## RhBa2 (P-3m1, trigonal), in the unit cell of Ba2Au
r²SCAN results
remark: without LO-TO splitting
highest optical phonon frequency at Γ: 91 cm-1

## Zn3MgO4 (Cmmm, orthorhombic), uniaxial strain ε = -2.4% along [100]
PBEsol on HSE06 bands + spin-orbit coupling results
mean mobility of electrons over crystal directions at 300 K: 285.9 cm²/Vs
μe along the stress axis at 300 K: 297.5 cm²/Vs
μn (⊥ stress, avg., 300 K): 280.1 cm²/Vs